Q: What does HSE03 give for a two-dimensional structure of Se2SnZn (two stacked monolayers, same orientation, selenium over hollow sites) (remark: doubtful)?
A: The electron affinity is 5.62 eV.

Q: What does vdW-DF-C09 give for a two-dimensional structure of MoSSe (bilayer, 180° twist, S above a hollow site) (remark: doubtful)?
A: The electron affinity is 3.79 eV.

Q: What does LDA give for a sheet of MoSTe (remark: doubtful)?
A: The electron affinity is 4.91 eV.

Q: What does HSE06 give for a two-dimensional structure of BiSSbTe2 (180°-twisted bilayer, Te-on-Te stacking) (remark: doubtful)?
A: The electron affinity is 5.49 eV.

Task: estimate the HSE06 result for a two-dimensional structure of In2SeTe (bilayer, one layer rotated by 180°, Se directly above In) (remark: doubtful).
Answer: electron affinity 3.96 eV

Q: What does LDA+SOC give for a two-dimensional structure of gallium(II) sulfide (2L, parallel orientation, S eclipsing S)?
A: The electron affinity is 4.13 eV.

Task: estimate the HSE06 result for a two-dimensional structure of titanium(IV) sulfide.
Answer: electron affinity 5.47 eV

Q: What does AM05 give for a two-dimensional structure of BrHf2IN2 (remark: doubtful)?
A: The electron affinity is 4.36 eV.

Task: estimate the rev-vdW-DF2 result for a two-dimensional structure of gallium(II) selenide (180°-twisted bilayer, Se-on-Se stacking).
Answer: electron affinity 4.28 eV

Q: What does HSE06 give for a sheet of MoTe2 (two layers, turned 180°, Te over a hollow)?
A: The electron affinity is 3.64 eV.

Q: What does PBE+D3(BJ) give for a two-dimensional structure of Ga2SSe (two stacked monolayers, same orientation, sulfur over hollow sites) (remark: doubtful)?
A: The electron affinity is 3.76 eV.

Task: estimate the optB88-vdW result for a sheet of WS2 (two layers, turned 180°, S over S).
Answer: electron affinity 4.10 eV

Q: What does HSE06 give for a two-dimensional structure of indium monoselenide (two stacked monolayers, same orientation, selenium over hollow sites)?
A: The electron affinity is 4.27 eV.

Q: What does LDA give for a two-dimensional structure of Bi2Se2Te?
A: The electron affinity is 5.02 eV.

Task: estimate the revPBE+D3(BJ) result for a sheet of InGaSSe (two layers, turned 180°, Se over a hollow).
Answer: electron affinity 4.49 eV

Task: estimate the PBE+D3 result for a two-dimensional structure of BiSbSeTe2 (180°-twisted bilayer, Te-on-Te stacking) (remark: doubtful).
Answer: electron affinity 5.39 eV